Formula  Symmetry  Case  Functional  Remark  ΔE$_f$ relative to the most stable V site (Cu-rich limit set by E$_f$ = 0 for a native defect) [eV]  ΔE$_f$ relative to the most stable V site (Al-rich limit set by E$_f$ = 0 for a native defect) [eV]  Formation energy relative to the most stable V site, at the midpoint of the chemical potential range [eV]
copper dialuminide  No. 140  vanadium at the Al position  r2SCAN meta-GGA  not checked against measurements; it's magnetic in only some functionals  0.00  0.04  0.00